Computed values

formula & space group & system & functional & remark & result \\
\hline
CuAl & Fd-3m & - & PBE & doubtful & mean density of states in a window of roughly ±0.4 eV centred on EF 0.344 states/eV per atom \\
Co6TiGe6 & P6/mmm & - & r2SCAN & - & mean density of states in a window of roughly ±0.4 eV centred on EF 0.626 states/eV per atom \\
Nb5TaAs2P4 & Imm2 & +1% uniaxial strain along [001] & rev-vdW-DF2 & - & mean density of states in a window of roughly ±0.4 eV centred on EF 0.281 states/eV per atom \\
Pd2Pt2GeSi3 & Pm & +3% uniaxial strain along [001], other dimensions held & PBEsol & - & mean density of states in a window of roughly ±0.4 eV centred on EF 0.281 states/eV per atom; E_strain 10.33 meV atom⁻¹; uniaxial stress (+ tensile, − compressive) 7.130 GPa \\
Ti2Li3SbO6 & C2/m & - & PBE & - & mean density of states in a window of roughly ±0.4 eV centred on EF 0.360 states/eV per atom; DOS spin polarization near EF 91.77 %; maximum local spin moment 0.664 Bohr magnetons \\
Al3Ga3N4Sb2 & P3m1 & on the lattice of In3Al3N4Sb2 & rev-vdW-DF2 & - & mean density of states in a window of roughly ±0.4 eV centred on EF 0.195 states/eV per atom \\
NiPt2VSi2 & Pmc21 & - & revTPSS & - & mean density of states in a window of roughly ±0.4 eV centred on EF 0.596 states/eV per atom; DOS spin polarization near EF 12.22 %; maximum local spin moment 1.497 Bohr magnetons \\
NbVN2 & P321 & on the lattice of TaNbN2 & r2SCAN & - & mean density of states in a window of roughly ±0.4 eV centred on EF 0.272 states/eV per atom \\
Ti4HfS3Se7 & P3m1 & -1.2% biaxial strain in the (0001) plane & r2SCAN+D3(BJ) & - & mean density of states in a window of roughly ±0.4 eV centred on EF 0.192 states/eV per atom; E_strain 3.494 meV atom⁻¹; average in-plane stress (tensile positive) -1.920 GPa \\
delta-MoN & P63mc & - & PBE+D2 & - & mean density of states in a window of roughly ±0.4 eV centred on EF 0.388 states/eV per atom \\
Mo2WTaS8 & Imm2 & - & GFN1-xTB (tight binding) & - & mean density of states in a window of roughly ±0.4 eV centred on EF 0.285 states/eV per atom \\
Sn4InAu3 & P-3m1 & -2.25% biaxial strain in the (11-20) plane, other dimensions held & LDA & - & mean density of states in a window of roughly ±0.4 eV centred on EF 0.397 states/eV per atom; E_strain 12.40 meV atom⁻¹; average in-plane stress (tensile positive) -4.003 GPa \\
Nb7TaN8 & Fmm2 & - & PBE & - & mean density of states in a window of roughly ±0.4 eV centred on EF 0.119 states/eV per atom \\
NiHfSi4 & P2/c & at 3 GPa & PBE & - & mean density of states in a window of roughly ±0.4 eV centred on EF 0.308 states/eV per atom \\
Pb3La5 & P63/mcm & - & PBE & - & mean density of states in a window of roughly ±0.4 eV centred on EF 1.087 states/eV per atom \\
V3TaNb2C6 & P-6 & - & PBEsol & - & mean density of states in a window of roughly ±0.4 eV centred on EF 0.525 states/eV per atom \\